With DFT-HSE06, we obtain for α-praseodymium metaborate (remark: 4f levels left out) a theoretical least direct gap of 7.41 eV and a theoretical band gap with spin-orbit coupling of 7.34 eV.
Calculations on CsAg3Te2 (space group C2/m) with DFT-HSE06 yield a theoretical least direct gap of 1.09 eV and a theoretical band gap with spin-orbit coupling of 0.94 eV.
With DFT-HSE06, we obtain for Sr2AlSbO6 (space group I4/m) a theoretical least direct gap of 4.16 eV and a theoretical band gap with spin-orbit coupling of 4.16 eV.
With DFT-HSE06, we obtain for Pb2Bi2Se5 (space group P-3m1) a theoretical least direct gap of 0.74 eV and a theoretical band gap with spin-orbit coupling of 0.00 eV.
With DFT-HSE06, we obtain for bismuth scandium oxide (space group R3c, #161) a theoretical least direct gap of 4.33 eV and a theoretical band gap with spin-orbit coupling of 3.79 eV.
Calculations on MnAgF4 (space group P2_1/c, #14) with r²SCAN+U yield a theoretical least direct gap of 1.37 eV and a theoretical band gap with spin-orbit coupling of 1.20 eV.
With DFT-HSE06, we obtain for calcium lanthanum sulphide (space group I-42d, #122) a theoretical least direct gap of 3.09 eV and a theoretical band gap with spin-orbit coupling of 3.03 eV. Experiment gives CaLa2S4 (Th3P4 type, I-43d) a band gap of 2.7 eV (powder).
Calculations on ordered inverse spinel dizinc stannate (space group P4_122, #91) with DFT-HSE06 yield a theoretical least direct gap of 3.26 eV.